| crystal | symmetry | case | method | remark | surface energy [J/m²] |
|---|---|---|---|---|---|
| Tb2Pd2In | P4/mbm | (100) surface, 3.8 Å film | MACE-MPA-0 (machine-learned potential) | - | 1.10 |
| Ba3AlN3 | P63/m | (0001) surface, 11.1 Å film | PBEsol | - | 0.43 |
| Cr<sub>4</sub>InAlC<sub>2</sub> (11-20) surface | P-6m2, #187 | 7.2 Å film | r2SCAN | doubtful: it includes the strain energy of another functional's geometry | 1.64 |
| Pd2AuSn4 | R-3m | (10-11) surface, 11.2 Å film | r2SCAN+rVV10 | doubtful: it includes the strain energy of another functional's geometry | 0.86 |
| IrCoNi<sub>2</sub>Al<sub>4</sub> (100) surface | I4mm, #107 | 6.0 Å film | HSE06 | doubtful: it includes the strain energy of another functional's geometry | 2.03 |
| TiTaMo<sub>3</sub> (010) surface | Fmm2, #42 | 6.8 Å film | PBEsol | - | 2.80 |
| Ta<sub>2</sub>WN<sub>3</sub> (11-20) surface | P-6m2, #187 | 4.4 Å film | HSE06 | doubtful: it includes the strain energy of another functional's geometry | 3.07 |
| In<sub>2</sub>SeS (110) surface | Pmn2<sub>1</sub>, #31 | 11.4 Å film | HSE12 | doubtful: it includes the strain energy of another functional's geometry | 0.70 |